First-principles data

We ran HSE06+D3 on C6FI2N3O6 (C2) ([001] axis strained uniaxially by -2%) and found that its a-axis length is 11.25 Å, its lattice constant b is 8.781 Å, its c-axis length is 6.246 Å, its density is 2.614 g/cc, its mean nearest-neighbour (NN) spacing is 1.372 Å and its distance from fluorine to the closest atom in its first coordination shell is 1.316 Å.

When Mn6NiBi2 (P-62m) is calculated with DFT (r2SCAN), the average DOS within approximately ±0.2 eV of the Fermi level is 0.252 states/eV per atom and the largest local spin magnetic moment μ_spin is 4.129 μ_B.

When MoCd6 (Fm-3m) is calculated with DFT-LDA, the magnetization M is 0.00 μB/atom.

We ran MACE-MPA-0+D3(BJ) (machine-learned potential) on Lu2CCl2 (P-3m1) (on the lattice of Sc2CCl2) and found that its B0 is 74 GPa.

We ran PET-OMat-S (machine-learned potential) on MoIr3Pt4 (I4/mmm) (remark: without LO-TO splitting) and found that its maximum zone-center phonon frequency (no LO-TO splitting) is 197 cm⁻¹.

When Ni3Cd (I4/mmm) (ferromagnetic configuration) is calculated with DFT (PBEsol), the mean atomic volume is 12.4 Å³/atom.

We ran DFT (r2SCAN) on Cu2NiSn (P4/mmm) ([110] axis strained uniaxially by -3%) (remark: without LO-TO splitting) and found that its maximum zone-center phonon frequency (no LO-TO splitting) is 250 cm⁻¹.

When AgYS2O8 (C2/m) is calculated with DFT (PBEsol), the average electron effective mass is 0.70 m_e.